First-principles data

Cd<sub>7</sub>S<sub>5</sub>SeTe in R3m, at 3 GPa by DFT (PBEsol) → volume 20.4 Å³/atom
In4BAs3Sb2 in Cm, on the lattice of Ga4BAs3Sb2 by optB88-vdW → density of states within about 0.2 eV of the Fermi level 0.025 states/eV per atom